Computed values

Crystal & Symmetry & System & Theory & Total magnetic moment per atom [Bohr magnetons per atom] \\
\hline
Mn1 S3 V1 & #5 & in the MnPS$_3$ lattice & rev-vdW-DF2 & 0.00 \\